## Ti2Te (101) surface (#139), 13.0 Å thick film
DFT (r2SCAN) results
mean distance to the nearest neighbour: 2.795 Å
distance between the film's outermost nuclei: 11.43 Å
shortest distance between two atoms: 2.693 Å

## RuKO3 (10-11) surface (#166), 13.4 Å thick film
DFT (r2SCAN) results
mean distance to the nearest neighbour: 2.070 Å
distance between the film's outermost nuclei: 13.41 Å
shortest distance between two atoms: 1.725 Å

## Co2PdNi2 (R-3m), (10-11) surface, 4.4 Å film
DFT (r2SCAN) results
mean distance to the nearest neighbour: 2.386 Å
distance between the film's outermost nuclei: 3.530 Å
shortest distance between two atoms: 2.328 Å

## TiCuAl (P-6m2), (11-20) surface, 10.5 Å film
DFT (r2SCAN) results
mean distance to the nearest neighbour: 2.523 Å
distance between the film's outermost nuclei: 8.664 Å
shortest distance between two atoms: 2.363 Å